We ran MACE-MPA-0 (machine-learned potential) on O9SeW2 (space group No. 65) and found that its V/N is 14.7 Å³/atom.
We ran PBE on a sheet of GaS (+6% uniaxial strain in its plane, at right angles to a shortest lattice vector, other dimensions held) and found that its conduction band minimum below the vacuum level is 4.50 eV.
When HgMgSe2 (space group No. 156) (P3m1 configuration, 38% heteroatomic pairs) is calculated with r2SCAN, the formation energy from the elements is -0.84 eV per atom.
We ran PBE on FeSeS (space group Pmn21) (+2.4% biaxial strain in the (100) plane, other dimensions held) and found that its calculated smallest valence-to-conduction band gap at the same k-point is 0.899 eV.
We ran PET-OMat-S (machine-learned potential) on C5GeSn2 (space group No. 156) and found that its V/N is 12.9 Å³/atom.
When BiSb2ScTe6 (space group No. 160) is calculated with rev-vdW-DF2, the formation energy from the elements is -0.41 eV per atom.
We ran AM05 on FeO6RuTi2 (space group No. 146) and found that its net magnetic moment μ is 0.40 μ_B/atom.
When C2ScTa (space group No. 166) (-0.8% biaxial strain parallel to (0001)) is calculated with PBEsol, the V/N is 11.3 Å³/atom.
We ran LDA on CoIr2PtSi4 (space group No. 6) and found that its formation energy from the elements is -0.72 eV per atom.
We ran PBEsol on AsIn6P4Sb (space group No. 6) and found that its unit cell dimension a is 7.376 Å, its lattice constant b is 4.253 Å, its c lattice constant is 10.43 Å, its theoretical density is 5.123 g/cc, its ⟨dNN⟩ is 2.573 Å and its lattice angle β of the conventional cell is 90.06 degrees.
When magnesium silicon nitride (space group No. 160) (-1.5% biaxial strain parallel to (0001)) is calculated with SevenNet-0 (machine-learned potential), the elastic strain energy is 5.387 meV atom⁻¹ and the mean in-plane normal stress in the tension-positive convention is -5.227 GPa.
When AlGaIn2N4 (space group No. 160) is calculated with LDA, the reciprocal of the direction-averaged inverse hole effective mass is 0.280 m0.